Calculations on the reaction AlHCl* → AlH* + Cl* on η2-CuAl(001) with non-spin-polarized r2SCAN+rVV10//rev-vdW-DF2 (remark: the same calculation in rev-vdW-DF2 missed its lab check; these minima needn't be the lowest) yield an intrinsic forward barrier from the minimum immediately before the transition state of 0.452 eV and a reverse activation energy relative to the adjacent product-side local minimum of 0.350 eV.
With non-spin-polarized r2SCAN+rVV10//rev-vdW-DF2, we obtain for the reaction AlH(EtCp)* → Al(EtCp)* + H* on NiAl(100) (remark: the same calculation in rev-vdW-DF2 missed its lab check; these minima needn't be the lowest) an intrinsic forward barrier from the minimum immediately before the transition state of 0.690 eV and a reverse activation energy relative to the adjacent product-side local minimum of 0.450 eV.
With non-spin-polarized r2SCAN+rVV10//rev-vdW-DF2, we obtain for the reaction Ir(C2H4)(Cp)* → Ir(Cp)* + C2H4* on Ir(100) (remark: the same calculation in rev-vdW-DF2 missed its lab check; these minima needn't be the lowest) an intrinsic forward barrier from the minimum immediately before the transition state of 0.189 eV and a reverse activation energy relative to the adjacent product-side local minimum of 0.681 eV.
With non-spin-polarized r2SCAN+rVV10//rev-vdW-DF2, we obtain for the reaction Co(acac)* → Co* + acac* on CoSi2(110) (acac: acetylacetonate) (remark: the same calculation in rev-vdW-DF2 missed its lab check; these minima needn't be the lowest) an intrinsic forward barrier from the minimum immediately before the transition state of 0.310 eV and a reverse activation energy relative to the adjacent product-side local minimum of 0.054 eV.
With non-spin-polarized r2SCAN+rVV10//rev-vdW-DF2, we obtain for CHNH2* dissociation into NH2* and CH* on the Mo5Si3(110) surface (remark: the same calculation in rev-vdW-DF2 missed its lab check; these minima needn't be the lowest) an intrinsic forward barrier from the minimum immediately before the transition state of 0.782 eV and a reverse activation energy relative to the adjacent product-side local minimum of 1.152 eV.
With non-spin-polarized r2SCAN+rVV10//rev-vdW-DF2, we obtain for conversion of the ring species cyclo[CH(O)CH2CH2CHCHCH2CH2CH]* to cyclo[CCH(O)CH2CH2CHCHCH2CH2]* with release of H* onto Rh(100) (remark: the same calculation in rev-vdW-DF2 missed its lab check; these minima needn't be the lowest) an intrinsic forward barrier from the minimum immediately before the transition state of 0.068 eV and a reverse activation energy relative to the adjacent product-side local minimum of 0.767 eV.